| crystal | case | method | remark | log10 of the rate constant of molecular desorption in s⁻¹ (150 °C) | log10 of the rate constant of molecular desorption in s⁻¹ (250 °C) | log10 of the rate constant of molecular desorption in s⁻¹ (350 °C) | log10 of the rate constant of molecular desorption in s⁻¹ (450 °C) |
|---|---|---|---|---|---|---|---|
| pristine (100) surface of TiN | inhibitor layer of benzaldehyde (bound by benzaldehyde → benzaldehyde*), A = 1.78 nm², θ = 0.6 molecules nm⁻² | transition-state theory on r²SCAN+rVV10 | this method missed its lab check on layers' densities and losses | -5.0 | -0.3 | 2.8 | 5.0 |